Computed values

1. InSn in P4/mmm, under uniaxial strain of -1% in the [100] direction: PBEsol (remark: doubtful: the k-mesh, or the interpolation on it, may be too coarse; without LO-TO splitting) ω_max(Γ) 97 cm⁻¹
2. Sn₃Ge₂Si in P3m1: PBEsol C33 111.0 GPa, C44 29.98 GPa, Hill-averaged Poisson ratio 0.249, Vickers hardness H_V from an empirical formula 5.048 GPa, aggregate compressional wave velocity V_P 4.375 km s⁻¹, S-wave velocity of the polycrystalline material 2.529 km s⁻¹